Computed values

We ran SevenNet-0 (machine-learned potential) on SrZnIn2Sn in I4mm and found that its formation energy per atom is -0.3 eV per atom.